{"formula": "asymmetric 43.2° grain boundary (5 -8 4)/(-10 -2 1) (Σ35) in fluorite AuAl2", "xc": "LAK + Landauer transport", "remark": "the same calculation in r2SCAN missed its lab check on pure metals' clean boundaries", "specific resistance [fΩ m²]": 1.15, "mean electron reflection probability (incident from the (5 -8 4) grain) [%]": 46.1, "mean electron reflection probability (incident from the (-10 -2 1) grain) [%]": 45.9, "Landauer conductance per area [×10¹⁵ S/m²]": 0.3984}
{"formula": "gaseous Se(NEtMe)(OH)⁺", "case": "doublet, cation of: (ethylmethylamido)(hydroxo)selenium", "xc": "ωB97X-D3(BJ)", "remark": "the ion is at best metastable", "Hirshfeld charge on the Se atom [e]": 0.51, "Hirshfeld charge on the ethylmethylamido ligand [e]": 0.46, "Hirshfeld charge on the hydroxo ligand [e]": 0.03, "Hirshfeld spin population on the Se atom": 0.40, "Hirshfeld spin population on the ethylmethylamido ligand": 0.56, "Hirshfeld spin population on the hydroxo ligand": 0.04}